compound & symmetry & system & theory & remark & result & lab value \\
\hline
ordered Sr$_{3}$Al$_{0.5}$Ga$_{1.5}$As$_{4}$ & P1 & - & HSE06 & - & mean interatomic distance between aluminum and its 4 nearest neighbouring atoms 2.492 Å & - \\
NiRuY$_{2}$ (110) surface & Fm$\bar{3}$m & 9.5 Å thick film & optB86b-vdW & doubtful & N(E) within ~0.2 eV of E$_{F}$ 0.793 states/eV per atom & - \\
Ni$_{3}$PtCa$_{2}$ & R$\bar{3}$m & - & HSEsol & - & N(E) within ~0.4 eV of E$_{F}$ 0.434 states/eV per atom & - \\
GaAlBaO$_{4}$ & P6$_{3}$ & - & HSE06 & - & cell volume per atom 15.4 Å^3/atom & - \\
SrZnSb2 & I4/mmm & neutral Sr vacancy, 40-atom cell, from the pure elements & r2SCAN+SOC & doubtful: it includes the strain energy of another functional's geometry & E$_{form}$ 3.29 eV & - \\
In2AlGaS3Se & - & sheet & r²SCAN & doubtful & m$_{h}$* (harmonic average over directions) 3.236 m₀ & - \\
alpha-SnSe & Pnma & sheet, layer count 1 & r2SCAN+rVV10 & - & cleavage energy 0.50 J m⁻² & - \\
Al$_{3}$PdRh$_{2}$ & P4/mmm & Ni replacing Pd, 1/4 substitution & GGA-PBEsol & - & N(E) within ~0.4 eV of E$_{F}$ 0.368 states/eV per atom & - \\
PbCa$_{10}$Sb$_{5}$ & Amm2 & intermediate pair configuration & r²SCAN & - & pair association energy (negative favors association) -0.023 eV & - \\
In$_{4}$ScY$_{3}$ & P4/mmm & - & r2SCAN+rVV10 & - & cell volume per atom 25.1 Å^3/atom & - \\
Ag2Bi2O2SSe & P4mm & Te substituting for Se, 1 in 4 & PET-OMat-S (machine-learned potential) & doubtful: it includes the strain energy of another functional's geometry & substitutional energy 0.35 eV & - \\
MgGa5 & R32 & Ca substituting for Mg, 12.5% Ca & GGA-PBEsol & - & N(E) within ~0.4 eV of E$_{F}$ 0.366 states/eV per atom & - \\
Ni$_{3}$Fe & Fmmm & - & HISS & - & net magnetic moment μ 1.43 μ_B/atom & Ni3Fe (Cu3Au type, Pm-3m): saturation moment per atom = 1.2 μB (ordered, approximate) \\
In$_{2}$Sc$_{2}$Y$_{3}$N$_{7}$ & Imm2 & Pb replacing In (site 2 of 2), 1/4 substitution & PET-MAD-S 1.6+D3(BJ) (machine-learned potential) & - & substitutional energy 2.06 eV & - \\
Bi$_{6}$AgPt & R$\bar{3}$ & neutral Bi antisite on the Ag site, supercell size: 32 atoms, reference: pure elements & HSE06 & doubtful: it includes the strain energy of another functional's geometry & E$_{form}$ 0.09 eV & - \\
Mg2Zr4In9Pb & Cm & middle pair & optB88-vdW & - & N(E) within ~0.4 eV of E$_{F}$ 0.490 states/eV per atom & - \\